{"compound": "BeIn2N4Si (101) surface", "space_group": "I-42m", "method": "r2SCAN meta-GGA", "remark": "may be polar", "E_surf [J m-2]": 1.93}
{"compound": "CuPd5Te8 (110) surface", "space_group": "F-43m", "method": "r2SCAN meta-GGA", "E_surf [J m-2]": 0.45}
{"compound": "GeNi16P5 (1-20) surface", "space_group": "P-1", "system": "spin-unpolarized", "method": "r2SCAN meta-GGA", "E_surf [J m-2]": 1.94}
{"compound": "Fe3MnTi2 (10-12) surface", "space_group": "P63/mmc", "method": "r2SCAN meta-GGA", "E_surf [J m-2]": 2.53}
{"compound": "Al31Sn (111) surface", "space_group": "Pm-3m", "method": "r2SCAN meta-GGA", "E_surf [J m-2]": 0.85}
{"compound": "Pt2Ta (110) surface", "space_group": "Cmcm", "method": "r2SCAN meta-GGA", "E_surf [J m-2]": 2.28}
{"compound": "P2SSc3 (103) surface", "space_group": "Immm", "method": "DFT (PBEsol)", "E_surf [J m-2]": 0.82}
{"compound": "O5ScTi2 (310) surface", "space_group": "C2/c", "method": "r2SCAN meta-GGA", "E_surf [J m-2]": 1.23}